DFT results

At the DFT-HSE06 level, the Mn_{Ga}–B_{Ga} complex in GaN (gallium mononitride) (charge +2, spin 1, about Cs symmetry, nucleus: Ga with 4 N at 1.94 to 2.02 Å, 3.18 Å from the atom with the most spin, mean of 2 alike) (remark: the isotropic part lacks core polarization) shows a Fermi contact term for ⁶⁹Ga of 25.3 MHz and an anisotropic part (A∥ − a_iso)/2 of the ⁶⁹Ga hyperfine interaction of 1.60 MHz.